Simulation summary

1. SiSSe, 2D sheet, bilayer, parallel stacking, Se over S: LDA+SOC (remark: doubtful) electron affinity 5.9 eV
2. In2AlNSb2 in No. 119: HSE03 calculated band gap 0.0 eV
3. Ta2SnSiC4 in No. 156, periodic 1/1 multilayer: SCAN (remark: doubtful: it includes the strain energy of another functional's geometry) formation energy 0.3 eV per atom
4. In2Te3 (diindium tritelluride), 2D sheet, 2L, θ = 180°, Te atop Te: r²SCAN+D3(BJ) density of states within about 0.2 eV of the Fermi level 0.329 states/eV per atom
5. Hf2S2TeSe in No. 10, periodic 2/2 multilayer: rev-vdW-DF2 volume 25 Å³ per atom
6. ZrSnGeSiO8 in No. 6, periodic 2/2 multilayer: r2SCAN meta-GGA hole mass (harmonic mean over directions) 1.703 m_e
7. MoWGe2Si2 in No. 35, periodic 2/2 multilayer: r2SCAN meta-GGA formation energy -0.2 eV per atom
8. BiRuO3 in No. 161: WC (remark: doubtful: the average over energy may be far from the value at the Fermi level itself, and can even change the other way) density of states within about 0.4 eV of the Fermi level 0.567 states/eV per atom
9. Y2TlInO2Se2 in No. 25, periodic 1/1 multilayer: MACE-MPA-0 (machine-learned potential) volume 30 Å³ per atom
10. Ti2NbVSi3Pd in No. 47, periodic 2/2 multilayer: PET-OMAD-S (machine-learned potential) volume 14 Å³ per atom
11. HfSnS2Se2 in No. 156: DFT-LDA hole mass (harmonic mean over directions) 0.567 m_e
12. MnCoPt2Pd2Ni2 in Pmmm, 1 + 1 superlattice: DFT (PBEsol) mean distance from Co to its 12 nearest neighbours 2.627 Å